crystal; symmetry; functional; remark; alloy formation enthalpy from the Amm2 parent compounds BaPbHf2O6 and BaSnHf2O6 [meV atom⁻¹]
orthorhombic Ba2SnPbHf4O12; #25; DFT (PBE); doubtful: the cell and its end members may not have kept one structure; -0.221